We ran r²SCAN+rVV10 on an isolated Co adatom on H-terminated Ge(100)-(2×1) (one H per dimer atom) (including any reaction with the surface) (remark: this method missed its lab check; an atom lies within the surface; it reacts with the surface, and a lower structure may well be missing) and found that its adatom adsorption energy vs. free atom, sign chosen so that positive means bound is 2.66 eV.
When a C atom (bonded to 2 H, C and Al, and to Zr of the surface) of intact adsorbed AlEt3 on bare m-ZrO2(-111) surface (coverage 0.75 per nm²) is calculated with r²SCAN ΔSCF on r²SCAN+rVV10 geometries (remark: not checked against measurements), the carbon 1s core-electron binding energy shift (ΔCEBE) from C bonded to 2 H, C and Al in an isolated Al(C₂H₅)₃ molecule is -0.77 eV, the initial-state part of the C 1s binding-energy shift relative to C bonded to 2 H, C and Al in gaseous AlEt3 is 0.62 eV and the final-state (screening) contribution to the C 1s core-level shift relative to C bonded to 2 H, C and Al in gaseous AlEt3 is -1.39 eV.
We ran r²SCAN on HSE06 geometries on the Te_Si–Te_Si complex in Si (charge +1, spin 1/2, about C3v symmetry, nucleus: Te with 3 Si at 2.56 to 2.57 Å, part of the defect, 2.56 Å from the atom with the most spin) (remark: probably depends on the cell's size; the isotropic part lacks core polarization; in a test radical the isotropic part was over 25% off the all-electron value) and found that its ¹²⁵Te isotropic hyperfine coupling constant A_iso is -1780 MHz and its anisotropic ¹²⁵Te hyperfine constant b (A∥ = a + 2b) is -50.0 MHz.
When a lone Hf ad-atom on Rh(110) is calculated with transition-state theory on RPBE with PBEsol's prefactor (remark: the same calculation in r2SCAN+rVV10 missed its lab check on barriers; the adatom is metastable, as it's lower once it enters or rearranges the surface), the rate constant k_hop(25 °C) per path, second easiest direction is 5.8e-16 s⁻¹, the rate constant k_hop(100 °C) per path, second easiest direction is 1.8e-10 s⁻¹, the rate constant k_hop(250 °C) per path, second easiest direction is 0.00033 s⁻¹ and the rate constant k_hop(400 °C) per path, second easiest direction is 0.96 s⁻¹.
When the O_i–V_Si complex in zinc blende Si0.5Ge0.5 (an ordered alloy, net spin 1 μB at charge -1 and 0 μB at charge -2) is calculated with HSE06 (remark: the same atoms are lower as another defect; such barriers missed their lab check, and real ones can be far lower), the electron capture barrier Eb (classical, CCD, initial charge state q = -1) is 0.01 eV, the Eb (Marcus), electron capture, q = -1 is 0.01 eV and the Marcus activation energy for hole capture by the defect in charge state -2 is 0.86 eV.
We ran r²SCAN+rVV10//rev-vdW-DF2 on the elementary step BHOC(CF3)(CHC(CF3)(O))* → BOC(CF3)(CHC(CF3)(O))* + H* over the Ir(100) slab (remark: the same calculation in rev-vdW-DF2 missed its lab check; the saddle is mainly another motion than the bond's breaking) and found that its activation energy from the adsorbed reactant is 0.09 eV.
When an O atom (bonded to 3 In and 1 Zn; 2.38 Å from the defect) at interstitial H (charge -1; as a hydroxyl; nearest metals Zn at 2.6 Å, Zn at 2.6 Å, In at 2.6 Å, In at 2.6 Å and Ga at 2.7 Å) in amorphous oxide with a metal composition of In:Ga:Zn = 5:1:3 is calculated with r2SCAN (remark: not checked against measurements; a learned potential made the glass; metals trap two of the electrons, and in HSE06 such forms are almost never as stable as charge +1; includes a lasting rearrangement of the glass; without the cell's charged background, about 0.2 eV higher per unit of positive charge; with the core hole its sign may differ), the O 1s binding energy shift in the initial-state approximation, relative to the O mean in the pristine film is 0.02 eV and the O 1s BE shift (initial state only, same atom, defective minus pristine) is -0.24 eV.
When the band of the bend of OH bonded to In and Zr (the lower in wavenumber of 2 such; one mode per cell) at the reacting site before the step O-ZrCl3* + H2O → O-ZrCl2(OH)* + HCl (earlier: ZrCl4 binds at O-H and loses Cl as HCl) on a-InGaZnO4 with 6.9 surface OH sites per nm² (1.2 nm² cell) is calculated with PBEsol (remark: such values missed their lab check in r2SCAN+rVV10; one small patch, and a learned potential made the glass; other bonds also changed, which the equation doesn't show), the harmonic frequency is 1096 1/cm.
We ran rev-vdW-DF2 on the surface reaction SiH2I2* → SiH2I* + I* on silicon-terminated C54-TiSi2(111) precovered with 5.9 iodine atoms/nm² (1.36 nm² cell) (remark: this method missed its lab check on clean surfaces' barriers; the layer has a lower arrangement that the search missed; the surface itself rearranges; the clean surface was searched harder than the layer; it binds differently on the clean surface) and found that its change in apparent activation energy relative to the clean surface, both measured from the gas phase is 0.94 eV.
When Sn at the (11-23)[1-100] symmetric tilt grain boundary in hcp Ru (substituting for Ru, 3.63 solute atoms per nm²) is calculated with r²SCAN + Landauer transport (remark: this method missed its lab check on pure metals' clean boundaries; may not be converged), the added area-specific resistance vs. the undoped boundary is 0.045 fΩ m², the AR is 0.694 fΩ m², the average probability of electron reflection is 54.7 % and the area-normalised Landauer conductance, G/A is 0.7884 ×10¹⁵ S/m².
We ran r²SCAN molecular dynamics on one impact of a neutral 35 eV Ar atom on rearranged form of amorphous Al2O3 with F (incident along the normal, aimed at a point 0.1 Å from the highest Al atom, on a line that passes 0.84 Å from F 1.3 Å above the top and 0.10 Å from Al at the top, slab at 0 K, depths below the host's highest atom, negative above it) (remark: one trajectory, not a mean; a learned potential made the glass) and found that its kinetic energy carried by the projectile 31.2 fs into the trajectory is 7.72 eV, its kinetic energy carried by the projectile 46.4 fs into the trajectory is 2.36 eV, its kinetic energy carried by the projectile 66.8 fs into the trajectory is 1.74 eV, its kinetic energy carried by the projectile 93.5 fs into the trajectory is 1.21 eV, its kinetic energy carried by the projectile 118.8 fs into the trajectory is 1.41 eV and its kinetic energy carried by the projectile 142.5 fs into the trajectory is 1.40 eV.
We ran PBEsol ΔSCF on r²SCAN+rVV10 geometries on an O atom (in O2; bonded to O, and to Ga of the surface; accepting an H bond from N) of reacted O3 (split into H2NO (with NH2 from the slab, with no bond to the surface) and O2 (on Ga)) on (10-10)-oriented GaN whose outermost Ga atoms each carry one NH2 and whose outermost N atoms each carry one H (coverage 1.01 per nm²) (remark: its lab check passed, but had no case like this; other products may be lower) and found that its O 1s core-level binding energy (CLBE, from the surface's pre-adsorption vacuum level, aligned to one measured peak) is 536.28 eV.
When an amorphous oxide with a metal composition of In:Ga:Zn = 2:1:2 (defect-free, quenched sample 7) is calculated with LAK ΔSCF on r²SCAN geometries (remark: such values missed their lab check; a learned potential made the glass), the change in mean BE(O 1s) − mean BE(In 3d) vs. crystalline In2O3 is 0.13 eV, the change in the mean core-level separation Eb(O 1s) − Eb(Ga 2p) compared with the β-Ga2O3 crystal is -0.39 eV and the change in mean BE(O 1s) − mean BE(Zn 2p) vs. crystalline ZnO is -0.41 eV.
When SiIOC(CH3)(CHC(CH3)(O))* → SiOC(CH3)(CHC(CH3)(O))* + I* on Co/Si-terminated CoSi2(110) is calculated with optB88-vdW//rev-vdW-DF2 (remark: not checked against measurements), the ΔE of reaction with adsorbates at infinite separation is 0.22 eV.
We ran PBEsol on perovskite CaTiO3 with 1 Pb for Ca in 8 formula units (stress-free, space group Pm, pseudocubic axes a ≤ b ≤ c) (remark: the same calculation in r2SCAN+rVV10 missed its lab check; the perovskite cell's tilts and polarity may come from its cation order; the cell is polar, so this may be a frozen ferroelectric's response) and found that its soft-mode frequency along the a axis is 65 1/cm, its polar soft-mode frequency ωSM along b is 92 1/cm, its ω_soft (E ∥ c) is 107 1/cm, its ratio of the soft-mode dielectric strength to the ionic permittivity along a is 0.82, its ratio of the soft-mode dielectric strength to the ionic permittivity along b is 0.78 and its fraction of the c-axis ionic permittivity due to the soft mode is 0.45.
We ran r²SCAN+rVV10//rev-vdW-DF2 on PH3 adsorbed on the (100) facet of NiAl with Al as the terminating layer (remark: the same calculation in rev-vdW-DF2 missed its lab check on binding energies) and found that its harmonic ΔG_ads at 200 °C, 10 Pa is 0.15 eV, its harmonic ΔG_ads at 300 °C, 10 Pa is 0.37 eV and its harmonic ΔG_ads at 400 °C, 10 Pa is 0.59 eV.
We ran HSE06 on the V_As–Ga_As complex in GaAs (in its lowest form at each charge) and found that its thermodynamic transition level ε(0/-1) relative to the valence band maximum at a hydrostatic volumetric strain of -1.5% is 0.553 eV, its thermodynamic transition level 0/-1 above the valence band edge for -2% biaxial strain on (001), in the most stable defect orientation is 0.430 eV, its ε(0/-1) − E_VBM for the lowest-energy orientation under [110] uniaxial stress at -1% strain is 0.492 eV and its ε(0/-1) − E_VBM for the lowest-energy orientation under [110] uniaxial stress at +1% strain is 0.527 eV.
When an O atom (bonded to 4 Ga at 1.97 to 2.14 Å; 0.2 Å from the defect's centre; 1.6 Å into the GaN from the interface at the Ga face (0001) of GaN) at an N vacancy (charge +3; 1.5 Å into the GaN from the interface at the Ga face (0001) of GaN) in a stack of (0001) GaN capped with Al2O3 is calculated with PBEsol ΔSCF on HSE06 geometries (remark: atoms' shifts narrowly missed their lab check; one small model of the interface; the glass has partly ordered; includes a wider rearrangement of the stack; atoms move off their sites; includes this model's interface dipole), the ΔEB(O 1s) referenced to the average line position inside the a-Al2O3 layer without the defect is 0.95 eV, the initial-state contribution to the O 1s core-level shift relative to the mean line position inside defect-free amorphous Al2O3 is 2.33 eV and the final-state relaxation component of the oxygen 1s photoemission shift from the average line inside the amorphous Al2O3 before the defect is introduced is -1.38 eV.
We ran HISS on In_Hf defect near the interface between amorphous HfO2 and the amorphous InGaZn4O7 beneath it (1.1 Å into the amorphous HfO2 from interface 2, at a site bonded to 6 O, Fermi level at the VBM of amorphous InGaZn4O7, against tetragonal In and hcp Hf) (remark: one site in one model; a hybrid's energy for a metal is a doubtful reference; not checked against measurements) and found that its defect formation energy in charge state +1 is 5.91 eV and its defect formation energy in charge state 0 is 8.05 eV.
When the band of the umbrella of CH3 bonded to Si (3 modes per cell) at the reacting site before the step O-SiMe3* + HfCl4 → O-HfCl3* + SiMe3Cl (earlier: SiMe3(NMe2) binds at O-H and loses NMe2 as HNMe2) on α-cristobalite SiO2(101) slab bearing 4.9 single silanols (≡Si-OH) per square nanometer of surface (1.6 nm² cell) is calculated with PBEsol (remark: not checked against measurements; rough, from few k-points), the in-plane infrared intensity Ix + Iy per cell is 99 km/mol.
We ran harmonic transition-state theory on RPBE//rev-vdW-DF2 on SiHCl3* → SiCl3* + H* on O-precovered, Si-terminated tetragonal WSi2(112) (12.9 O/nm²) (1.24 nm² cell) (remark: the surface itself rearranges; may include a further rebuilding of the surface; the reactant is unbound in this method, so this means little) and found that its log10(kf/s⁻¹) at 200 °C is -3.2, its log10(kf/s⁻¹) at 300 °C is -0.4 and its log10(kf/s⁻¹) at 400 °C is 1.5.
We ran r²SCAN+rVV10 on AbbA BaaB stacking of GaSe-type Ga2SeTe (Se-Ga-Ga-Te from the bottom) on GaSe-type Ga2SeTe (Te-Ga-Ga-Se from the bottom) (sites lettered from the bottom, anions in capitals) (remark: not checked against measurements) and found that its vertical distance between the nearest atomic planes of adjacent layers is 3.279 angstrom, its interlayer shear frequency ωS in the rigid-layer model is 12.2 1/cm and its rigid-layer compressional mode frequency is 23.6 1/cm.
We ran HSE06 on Ca on Ga's site next to Cl on O's site in β-Ga2O3 (C2/m) (charge +1, spin 1/2, on the O site with 3 Ga at a mean 1.91 Å and the Ga site with 6 O at a mean 2.00 Å, about C1 symmetry, nucleus: O with 2 Ga at 1.91 to 2.07 Å and 1 Ca at 2.36 Å, with the most spin) and found that its ¹⁷O Fermi contact term is -52.1 MHz, its electron–nuclear dipolar coupling constant T for ¹⁷O (A∥ = A_iso + 2T) is -129 MHz, its electric quadrupole interaction constant eQV_zz/h of O-17 is -14.2 MHz, its quadrupole asymmetry parameter is 0.56, its spin density integrated over the atom's Voronoi cell is 0.873 electrons and its s-orbital spin population in the atom's PAW sphere is 0.013 electrons.
When interstitial Pt in zinc-blende InP (F-43m) (neutral, 1e20 defects/cm³) is calculated with r²SCAN + T-matrix and Boltzmann transport (remark: this method missed its lab check; rough, as an atom is too loosely held to be harmonic), the lattice thermal conductivity κL at 300 K for a boundary mean free path of 20 nm is 3.04 W/(m·K), the lattice thermal conductivity κL at 300 K for a boundary mean free path of 100 nm is 5.25 W/(m·K) and the lattice thermal conductivity κL at 300 K for a boundary mean free path of 1000 nm is 7.35 W/(m·K).
We ran r²SCAN-D4/SMD//B3LYP-D4 on the aqueous cleavage of the In-O bond of InF2(H2O)-OIn(OH)2(H2O) (a cluster model of In2O3) by HF with H3O⁺ (3 further explicit waters, etchant at 1 mol/L, its parts already together, an alternative to the lowest path found, a path on which the metal first binds the new group) (remark: this method missed its lab check; the metal has fewer neighbors than in many solids, so may react far more easily than its film; the metal may hold too few waters; ωB97M-V's barriers on metals are below measured ones; forms with a further bridge, which can be much lower, were left out) and found that its Gibbs energy of activation at 25 °C taken as the largest increase from the reactants or any preceding minimum is 49.9 kJ mol⁻¹.
When an In atom (bonded to 6 O; to 4 O without the defect; 3.95 Å from the defect) at an O vacancy (charge 0; the missing O was bonded to 3 In; nearest metals In at 1.7 Å, In at 2.1 Å, In at 3.4 Å, In at 3.6 Å and In at 3.8 Å) in amorphous In-Zn oxide (In:Zn = 2:1) is calculated with r2SCAN (remark: not checked against measurements; a learned potential made the glass; it may ionize in a larger cell; with the core hole its sign may differ), the In 1s binding energy shift in the initial-state approximation, relative to the In mean in the pristine film is -0.12 eV and the In 1s BE shift (initial state only, same atom, defective minus pristine) is -0.28 eV.
When a substrate-free Hf0.5Zr0.5O2 film 6 cation layers thick, cut parallel to the (100) plane of the non-polar Pbcn crystal (indexed on a 4.9 × 5.7 × 5.2 Å cell, Hf and Zr in alternate planes, at -3% biaxial strain, bare) is calculated with r²SCAN+rVV10 (remark: this method missed its lab check; it may have no barrier to the lower form; only metastable), the percent change in the distance between cation planes 1 and 2 with respect to the bulk (counting from the side with the higher vacuum level) is 7.0 %, the percent change in the distance between cation planes 2 and 3 with respect to the bulk (counting from the side with the higher vacuum level) is -0.4 %, the percent change in the distance between cation planes 3 and 4 with respect to the bulk (counting from the side with the higher vacuum level) is -0.2 %, the percent change in the distance between cation planes 4 and 5 with respect to the bulk (counting from the side with the higher vacuum level) is 4.0 % and the percent change in the distance between cation planes 5 and 6 with respect to the bulk (counting from the side with the higher vacuum level) is -12.2 %.
When the band of the antisymmetric deformation of CH3 bonded to Si (6 modes per cell) at the reacting site after the step O-H* + SiMe3(NMe2) → O-SiMe3* + HNMe2 on AlN(10-10) with all Al on-top sites singly occupied by OH and all N on-top sites by H (0.9 nm² cell) is calculated with PBEsol (remark: the product may have lower forms), the harmonic freq. (intensity-weighted avg.) is 1396 1/cm.
We ran PBEsol ΔSCF on HSE06 geometries on an O atom (bonded to 1 H at 1.00 Å, 1 Ga at 1.81 Å and 1 In at 2.16 Å; bonded to the added H; 3.6 Å into the amorphous InGa3Zn2O8 from the interface) at N on O's site with added H (charge 0; 4.9 Å into the amorphous InGa3Zn2O8 from the interface) in a stack of amorphous HfO2 on amorphous InGa3Zn2O8 (remark: atoms' shifts narrowly missed their lab check; one small model of the interface; includes a wider rearrangement of the stack) and found that its ΔEB(O 1s) referenced to the average line position inside the a-InGa3Zn2O8 layer without the defect is 0.48 eV, its initial-state contribution to the O 1s core-level shift relative to the mean line position inside defect-free amorphous InGa3Zn2O8 is -0.22 eV and its final-state relaxation component of the oxygen 1s photoemission shift from the average line inside the amorphous InGa3Zn2O8 before the defect is introduced is 0.70 eV.
When the Cu(100) surface carrying 1.0 adsorbed fluorine atoms per nm², with no termination before adsorption (1.01 nm² cell) is calculated with r²SCAN+rVV10 (remark: from a provisional projection), the initial mean ICOHP of intact Cu–Cu backbonds, surface Cu later bonded to 1 added F is -0.91 eV and the back-bond strength as mean ICOHP after modification, intact Cu–Cu bonds of surface Cu bonded to 1 added F is -0.80 eV.
We ran rev-vdW-DF2 on the reaction Al(CH3CH(CH2)CH3)(N(CH3)2)* → Al(N(CH3)2)* + CH3CH(CH2)CH3* on Al-terminated D023-ZrAl3(110) (remark: this method puts whole depositions too far uphill) and found that its ΔE of reaction with adsorbates at infinite separation is 0.62 eV.
When S migration by the interstitial mechanism in TaN (P-6m2) (at rest S takes a site of N and pushes that atom out) is calculated with r2SCAN (remark: not checked against measurements; the small cell strains the interstitial, raising its energy; the small cell strains the saddle, raising its energy; a lower path may have been missed), the 3D migration energy barrier Em without zero-point correction is 6.15 eV and the ZPE-corrected migration barrier for 3D diffusion is 6.15 eV.